Simulation summary

Formula & Method & Remark & Result \\
\hline
one Cr atom on free-standing monolayer 1H-WS2 with one W vacancy & r2SCAN+rVV10 & this method missed its lab check & E$_{ads}$ at the most favorable site, referenced to the isolated atom, positive for binding 9.72 eV; E$_f$ at the lowest-energy site (μ_Cr = bulk Cr) -5.97 eV; ΔE at the most stable site, relative to an adatom on the defect-free sheet -8.68 eV \\
one calcium atom on free-standing monolayer 1H-WS$_2$ with a vacancy of one tungsten and three of its sulfur neighbours (cut from the upper face) & rev-vdW-DF2 on r2SCAN+rVV10 geometries & the same calculation in r2SCAN+rVV10 missed its lab check & E$_{ads}$ at the most favorable site, referenced to the isolated atom, positive for binding 3.84 eV; energy at the penetration transition state, referenced to the free atom -2.65 eV; ΔE at the most stable site, relative to an adatom on the defect-free sheet -2.97 eV; energy relative to an adatom on the pristine sheet at the transition state for passing through -1.79 eV \\
Hf on free-standing 1L h-BN with a single-ring hexavacancy & rev-vdW-DF2 on r2SCAN+rVV10 geometries & the same calculation in r2SCAN+rVV10 missed its lab check & E$_{ads}$ at the most favorable site, referenced to the isolated atom, positive for binding 8.16 eV; ΔE at the most stable site, relative to an adatom on the defect-free sheet -7.39 eV \\
free-standing monolayer h-BN with a four-atom hole (one N and its three neighbours) whose 6 rim atoms are O-substituted, plus one adsorbed Pd atom & HSE06+rVV10 on r2SCAN+rVV10 geometries & the same calculation in r2SCAN+rVV10 missed its lab check; a site away from the opening is lower & E$_{ads}$ at the most favorable site, referenced to the isolated atom, positive for binding 0.41 eV; ΔE at the most stable site, relative to an adatom on the defect-free sheet 0.58 eV \\
W single atom + 2 V_S2 (adjacent columns) in free-standing 1H-WS$_2$ monolayer & rev-vdW-DF2 on r2SCAN+rVV10 geometries & the same calculation in r2SCAN+rVV10 missed its lab check & E$_{ads}$ at the most favorable site, referenced to the isolated atom, positive for binding 6.21 eV; energy at the penetration transition state, referenced to the free atom -4.00 eV; ΔE at the most stable site, relative to an adatom on the defect-free sheet -4.58 eV; energy relative to an adatom on the pristine sheet at the transition state for passing through -2.38 eV \\
one Mo atom on free-standing monolayer h-BN with a 21.8° tilt boundary of pentagons and heptagons, with B-B bonds & r2SCAN+rVV10 & this method missed its lab check & E$_{ads}$ at the most favorable site, referenced to the isolated atom, positive for binding 0.66 eV; energy at the penetration transition state, referenced to the free atom 2.50 eV; E$_f$ at the lowest-energy site (μ_Mo = bulk Mo) 5.34 eV; energy relative to bulk Mo at the transition state for passing through 8.49 eV; ΔE at the most stable site, relative to an adatom on the defect-free sheet -0.41 eV; energy relative to an adatom on the pristine sheet at the transition state for passing through 2.75 eV \\
one Fe atom on free-standing monolayer 1H-MoS2 with two neighbouring S vacancies in the upper face & r2SCAN+rVV10 & this method missed its lab check & E$_{ads}$ at the most favorable site, referenced to the isolated atom, positive for binding 3.98 eV; energy at the penetration transition state, referenced to the free atom -0.85 eV; E$_f$ at the lowest-energy site (μ_Fe = bulk Fe) 0.91 eV; energy relative to bulk Fe at the transition state for passing through 4.04 eV; ΔE at the most stable site, relative to an adatom on the defect-free sheet -1.90 eV; energy relative to an adatom on the pristine sheet at the transition state for passing through 1.23 eV \\
one Cu atom on free-standing graphene with a six-atom hole (one ring) whose 6 rim atoms each carry one H & RPBE on r2SCAN+rVV10 geometries & the same calculation in r2SCAN+rVV10 missed its lab check & E$_{ads}$ at the most favorable site, referenced to the isolated atom, positive for binding 0.25 eV; ΔE at the most stable site, relative to an adatom on the defect-free sheet -0.36 eV \\
isolated Sb atom on a suspended pristine 1H-MoTe$_2$ monolayer & HSE06+rVV10 on r2SCAN+rVV10 geometries & the same calculation in r2SCAN+rVV10 missed its lab check & E$_{ads}$ at the most favorable site, referenced to the isolated atom, positive for binding 0.49 eV; energy at the penetration transition state, referenced to the free atom 1.91 eV \\
lone aluminum adatom on suspended monolayer graphene with a subnanometre pore of one missing C6 ring, its 6 rim atoms replaced by nitrogen & r2SCAN+rVV10 & this method missed its lab check & E$_{ads}$ at the most favorable site, referenced to the isolated atom, positive for binding 4.48 eV; E$_f$ at the lowest-energy site (μ_Al = bulk Al) -0.74 eV; ΔE at the most stable site, relative to an adatom on the defect-free sheet -3.40 eV \\
Cu single atom + 2 V_Se2 (adjacent columns) in free-standing 1H-MoSe$_2$ monolayer & RPBE on r2SCAN+rVV10 geometries & the same calculation in r2SCAN+rVV10 missed its lab check & E$_{ads}$ at the most favorable site, referenced to the isolated atom, positive for binding 2.40 eV; energy at the penetration transition state, referenced to the free atom -1.06 eV; ΔE at the most stable site, relative to an adatom on the defect-free sheet -1.72 eV; energy relative to an adatom on the pristine sheet at the transition state for passing through -0.39 eV \\
single Sc atom on unsupported 1H-phase MoSe$_2$ monolayer with one Mo atom removed & RPBE on r2SCAN+rVV10 geometries & the same calculation in r2SCAN+rVV10 missed its lab check & E$_{ads}$ at the most favorable site, referenced to the isolated atom, positive for binding 9.17 eV; ΔE at the most stable site, relative to an adatom on the defect-free sheet -7.87 eV \\
one tin adatom on unsupported graphene with a 555–777 reconstructed divacancy & RPBE on r2SCAN+rVV10 geometries & the same calculation in r2SCAN+rVV10 missed its lab check & E$_{ads}$ at the most favorable site, referenced to the isolated atom, positive for binding 1.67 eV; energy at the penetration transition state, referenced to the free atom 5.78 eV; ΔE at the most stable site, relative to an adatom on the defect-free sheet -1.70 eV; energy relative to an adatom on the pristine sheet at the transition state for passing through 5.75 eV \\
single Au atom on free-standing pristine h-BN monolayer & r2SCAN+rVV10 & this method missed its lab check & E$_{ads}$ at the most favorable site, referenced to the isolated atom, positive for binding 0.54 eV; energy at the penetration transition state, referenced to the free atom 7.59 eV; E$_f$ at the lowest-energy site (μ_Au = bulk Au) 3.27 eV; energy relative to bulk Au at the transition state for passing through 11.41 eV \\
Li adatom on monolayer 1H-MoS$_2$ (free-standing, one S vacancy in the upper face) under 2% biaxial tension & RPBE on r2SCAN+rVV10 geometries & the same calculation in r2SCAN+rVV10 missed its lab check & E$_{ads}$ at the most favorable site, referenced to the isolated atom, positive for binding 2.39 eV; energy at the penetration transition state, referenced to the free atom 1.97 eV; ΔE at the most stable site, relative to an adatom on the defect-free sheet -0.67 eV; energy relative to an adatom on the pristine sheet at the transition state for passing through 3.69 eV \\
Ru adatom on a free-standing 1H-TaS$_2$ monolayer with a V_S2 column vacancy (top and bottom S of the same column missing) & rev-vdW-DF2 & the same calculation in r2SCAN+rVV10 missed its lab check & E$_{ads}$ at the most favorable site, referenced to the isolated atom, positive for binding 7.36 eV; energy at the penetration transition state, referenced to the free atom -5.27 eV; E$_f$ at the lowest-energy site (μ_Ru = bulk Ru) -0.20 eV; energy relative to bulk Ru at the transition state for passing through 1.89 eV; ΔE at the most stable site, relative to an adatom on the defect-free sheet -2.06 eV; energy relative to an adatom on the pristine sheet at the transition state for passing through 0.03 eV \\